First-principles data

| compound | space group | case | method | remark | result |
|---|---|---|---|---|---|
| tetragonal Pb2ZrTiO6 (110) [perovskite (100)]/rhombohedral Cs2O (10-14) interface | - | - | r²SCAN+rVV10 with HSE06 band edges | this method missed its lab check | barrier height for electrons going from Cs2O to Pb2ZrTiO6 0.57 eV |
| WPt6Au | P4/mmm, no. 123 | - | r²SCAN | - | electric field gradient V_zz at W 0.56 ×10²¹ V/m²; electric field gradient V_zz at Au 7.78 ×10²¹ V/m²; asymmetry parameter η of the Au EFG tensor 0.00; Au quadrupolar coupling magnitude 103 MHz; highest pure quadrupole resonance frequency of gold 51.5 MHz |
| Y3RuPt2InSn2 | Amm2, no. 38 | - | r²SCAN | - | asymmetry parameter η of the Sn EFG tensor 0.21 |
| RaAu2F8 | I-4, no. 82 | - | r²SCAN | - | electric field gradient V_zz at Au -16.1 ×10²¹ V/m²; asymmetry parameter η of the Au EFG tensor 0.16; Au quadrupolar coupling magnitude 212 MHz; highest pure quadrupole resonance frequency of gold 107 MHz |
| ZnInGaTe2Se2 | P1 | - | r²SCAN+rVV10 | - | square root of the a-axis mean-square displacement of Ga at 298 K 0.122 Å; rms displacement u_rms of Ga along [010] at T = 298 K 0.122 Å; root-mean-square displacement of gallium along the c axis at 298 K 0.109 Å; square root of the a-axis mean-square displacement of Te at 298 K 0.115 Å; rms displacement u_rms of Te along [010] at T = 298 K 0.110 Å; root-mean-square displacement of tellurium along the c axis at 298 K 0.111 Å |
| SrV6O11 | P21/m, no. 11 | - | r²SCAN+U | - | total magnetic moment per atom 0.33 μB per atom |
| Au2MnGe | Pmma, no. 51 | - | r²SCAN + SOC | - | orbital magnetic moment of manganese with spins along the b axis -0.009 Bohr magnetons; orbital magnetic moment of germanium with spins along the b axis 0.003 Bohr magnetons; orbital moment per Mn atom (M ∥ c) -0.010 Bohr magnetons; orbital moment per Ge atom (M ∥ c) 0.003 Bohr magnetons |
| VCr2B6 | P6/mmm | - | r²SCAN + SOC | - | magnetocrystalline anisotropy constant -0.21 MJ/m³; magnetic anisotropy energy (MAE) -0.047 meV per magnetic atom |
| tetragonal HfO2 (101) grown on monoclinic Ga2S3 (010) | - | - | r²SCAN+rVV10 | - | work of separation W_sep 1.07 J/m^2; interface dipole -1.11 eV |
| HfFeRhIn | F-43m, no. 216 | - | r²SCAN | - | absolute value of the spin moment μ_S at the Rh site (SOC included) 0.16 Bohr magnetons |
| 1L Bi2Se3 in contact with Pt3Sn (111) | - | - | r²SCAN+rVV10 with HSE06 band edges | this method failed a lab check: a barrier's change between two contacts, against spectra | E_c − E_F at the interface -0.648 eV |
| Co4NiPt3 | Immm, no. 71 | - | r²SCAN + SOC | - | m_L(Ni) with spins along the a direction 0.050 Bohr magnetons; orbital magnetic moment of nickel with spins along the b axis 0.016 Bohr magnetons |
| CaLa7Mn8O24 | P4/mmm, no. 123 | - | r²SCAN+U | - | total magnetic moment per atom 0.78 μB per atom |
| AgZn2GaTe4 | I-42m, no. 121 | - | r²SCAN+rVV10 and r²SCAN | - | polaronic hole mass 0.49 m₀ |
| Sc3ZrIr | C2/m | 193Ir Mössbauer spectrum | r²SCAN | - | iridium quadrupole splitting Δ 1.60 mm/s; electric field gradient V_zz at Ir 9.20 ×10²¹ V/m²; asymmetry parameter η of the Ir EFG tensor 0.92 |
| LuAlO3 | Pnma, no. 62 | n-type conduction | HSE06 + SOC | - | (PF/τ)_max (600 K, abs(S) ≥ 100 μV/K) 8.1 ×10¹⁰ W/(m K² s) |